First-principles data

Task: estimate the PBE+D3(BJ) result for Ga$_{3}$InSe$_{4}$ in P1.
Answer: ρ$_{calc}$ 5.581 g/cc, average nearest-neighbor distance ⟨d$_{NN}$⟩ 2.515 Å, lattice parameter a 5.758 Å, b 6.153 Å, lattice parameter c 6.153 Å and In–neighbour distance averaged over the 4 closest atoms 2.660 Å

Q: What does DFT-PBEsol give for AgRb$_{2}$SbCl$_{6}$ in Fm-3m?
A: The ρ$_{calc}$ is 3.514 g/cc, the average nearest-neighbor distance ⟨d$_{NN}$⟩ is 2.842 Å, the lattice parameter a is 10.51 Å and the Rb–neighbour distance averaged over the 12 closest atoms is 3.714 Å.

Q: What does DFT-PBEsol give for Pd$_{6}$Si$_{2}$Ge in P-6?
A: The ρ$_{calc}$ is 9.998 g/cc, the average nearest-neighbor distance ⟨d$_{NN}$⟩ is 2.472 Å, the lattice parameter a is 6.538 Å, the lattice parameter c is 3.443 Å, the Ge–neighbour distance averaged over the 9 closest atoms is 2.641 Å and the Si–neighbour distance averaged over the 9 closest atoms is 2.500 Å.

Q: What does DFT-r2SCAN give for Sn$_{2}$Cd$_{2}$AsP$_{3}$ in C2?
A: The ρ$_{calc}$ is 4.993 g/cc, the average nearest-neighbor distance ⟨d$_{NN}$⟩ is 2.548 Å, the lattice parameter a is 13.13 Å, the b is 5.969 Å, the lattice parameter c is 5.999 Å and the ∠(a, c) of the conventional cell is 117.0 degrees.

Q: What does DFT-PBE give for Cd3Mg2ZnS4Se2 in P3m1?
A: The ρ$_{calc}$ is 4.037 g/cc, the average nearest-neighbor distance ⟨d$_{NN}$⟩ is 2.502 Å, the lattice parameter a is 4.154 Å, the lattice parameter c is 20.29 Å, the Zn–neighbour distance averaged over the 4 closest atoms is 2.485 Å and the Mg–neighbour distance averaged over the 4 closest atoms is 2.534 Å.

Task: estimate the DFT-PBE result for Mg$_{4}$Si$_{3}$GeN$_{8}$ in P1.
Answer: ρ$_{calc}$ 3.394 g/cc, average nearest-neighbor distance ⟨d$_{NN}$⟩ 1.849 Å, lattice parameter a 5.084 Å, b 5.379 Å, lattice parameter c 6.550 Å and Ge–neighbour distance averaged over the 4 closest atoms 1.881 Å

Q: What does DFT-PBEsol give for ZrTaMo2Si8 in C222?
A: The ρ$_{calc}$ is 6.677 g/cc, the average nearest-neighbor distance ⟨d$_{NN}$⟩ is 2.530 Å, the lattice parameter a is 8.382 Å, the b is 8.620 Å, the lattice parameter c is 4.742 Å and the Mo–neighbour distance averaged over the 14 closest atoms is 2.847 Å.

Task: estimate the DFT-PBE result for Sc$_{4}$Al$_{2}$YN$_{7}$ in C2/m.
Answer: ρ$_{calc}$ 4.438 g/cc, average nearest-neighbor distance ⟨d$_{NN}$⟩ 2.175 Å, lattice parameter a 10.47 Å, b 3.151 Å, lattice parameter c 9.608 Å and ∠(a, c) of the conventional cell 96.44 degrees

Q: What does DFT-PBE give for Ag2Cd in P63/mmc?
A: The ρ$_{calc}$ is 9.082 g/cc, the average nearest-neighbor distance ⟨d$_{NN}$⟩ is 2.874 Å, the lattice parameter a is 5.647 Å, the lattice parameter c is 8.692 Å and the Ag–neighbour distance averaged over the 6 closest atoms is 2.784 Å.

Task: estimate the DFT-PBE result for Pb$_{2}$InTlI$_{6}$ in Amm2.
Answer: ρ$_{calc}$ 5.733 g/cc, average nearest-neighbor distance ⟨d$_{NN}$⟩ 3.304 Å, lattice parameter a 11.96 Å, b 4.689 Å, lattice parameter c 15.44 Å and Tl–neighbour distance averaged over the 8 closest atoms 3.745 Å

Task: estimate the PBE+D3(BJ) result for Ti$_{2}$S$_{2}$TeSe in Pm.
Answer: ρ$_{calc}$ 4.907 g/cc, average nearest-neighbor distance ⟨d$_{NN}$⟩ 2.481 Å, Se–neighbour distance averaged over the 3 closest atoms 2.563 Å and Te–neighbour distance averaged over the 3 closest atoms 2.776 Å

Q: What does DFT-r2SCAN give for Cd2Hg6SSeTe6 in Pm?
A: The ρ$_{calc}$ is 7.157 g/cc, the average nearest-neighbor distance ⟨d$_{NN}$⟩ is 2.727 Å, the lattice parameter a is 6.417 Å, the b is 9.118 Å, the lattice parameter c is 9.140 Å and the ∠(a, c) of the conventional cell is 90.03 degrees.